{"compound": "ZrO2(-111) (monoclinic, clean surface)", "system": "ordered monolayer of the carboxylic acid C11H5F17O2 (R-COOH → RCOO* + H*, R = 1H,1H,2H,2H-perfluorodecyl, H* on a surface anion), coverage 3.38 molecules nm⁻², 3 per surface cell", "method": "rev-vdW-DF2", "number of gauche defects in the chains [per cell]": 1, "mean number of surface anchoring bonds [per molecule]": 2, "average adsorbate–substrate bond length d(O–Zr) [Å]": 2.26}
{"compound": "amorphous ternary oxide containing indium and gallium in a mole ratio of 3 to 1", "system": "O atom (neighbours Ga at 1.84 Å (which has 4 O), In at 2.11 Å (5 O), In at 2.21 Å (6 O); 2.57 Å from the defect) at an O vacancy (charge 0; the missing O was bonded to 2 In and 2 Ga; nearest metals Ga at 1.8 Å, In at 1.9 Å, Ga at 2.2 Å, In at 2.7 Å and Ga at 3.3 Å)", "method": "LAK with a full core hole on r2SCAN geometries", "remark": "such values missed their lab check; a learned potential made the glass; it may ionize in a larger cell", "O K-edge onset energy relative to that of the same atom in the defect-free cell [eV]": 0.03, "O K-edge XANES centroid shift (same atom, with defect minus without) [eV]": 0.05}
{"compound": "adsorbate-free amorphous HfO2", "system": "reaction aniline → NHPh* + H* (by N-H scission), supercell area 1.19 nm², p_gas = 10 Pa", "method": "transition-state theory on optB88-vdW//r2SCAN+rVV10", "remark": "r2SCAN+rVV10 missed its lab check on sticking probabilities; one patch of a glass that a learned potential made; the product can fall back, so it assumes a further step that takes 1 s", "log10 of the site-normalised net rate (s⁻¹) at 150 °C, parallel reactions not considered": -1.6, "log10 of the site-normalised net rate (s⁻¹) at 250 °C, parallel reactions not considered": -1.2, "log10 of the site-normalised net rate (s⁻¹) at 350 °C, parallel reactions not considered": -0.9, "log10 of the site-normalised net rate (s⁻¹) at 450 °C, parallel reactions not considered": -1.1}
{"compound": "individual Xe atom on an unsupported graphene layer without defects", "method": "transition-state theory on HSE06-D3(BJ) on r2SCAN+rVV10 geometries", "remark": "not checked against measurements; bonds of the sheet break open; rough, by a factor of ten or more; no tunnelling", "log10(k/s⁻¹) for crossing the permeation barrier, per pore, from the gas at 1 bar and 25 °C": -347.6, "log10(k/s⁻¹) for crossing the permeation barrier, per pore, from the gas at 1 bar and 400 °C": -151.0}
{"compound": "Ruddlesden-Popper-type Ca3Ti2O7", "system": "(001) film at -2% biaxial strain, space group Cmc21", "method": "DD-PBE0 on r2SCAN+rVV10 geometries", "remark": "not checked against measurements", "computed electronic band gap [eV]": 4.26}
{"compound": "Cu substituting for Ru at the Σ3 (111)[1-10] symmetric tilt grain boundary in CsCl-type RuAl", "system": "one solute atom per 0.62 nm²", "method": "RPBE", "remark": "not checked against measurements; the fracture surfaces are metastable", "change in ideal work of separation per segregant atom, Rice-Wang thermodynamic model, segregant at its most favourable site on either fracture surface (negative if embrittling) [eV]": -1.48}
{"compound": "AlH2(CH3)(ads) → AlH2(ads) + CH3(ads) on mixed-terminated (Al/Sc) Al3Sc(111)", "method": "rev-vdW-DF2", "remark": "this method missed its lab check", "E_TS − E_IS, with the adsorbed reactant as initial state [eV]": 0.83, "energy of the activated complex relative to the reactant in the gas phase [eV]": -1.14}
{"compound": "the gas-phase dissociative ionization e⁻ + iBu → iPr⁺ + CH2 + 2 e⁻", "system": "parent molecule: isobutyl radical", "method": "PBE0-D3(BJ)//ωB97X-D3(BJ)", "remark": "not checked against measurements", "thermochemical reaction threshold ΔE(0 K) [eV]": 11.39}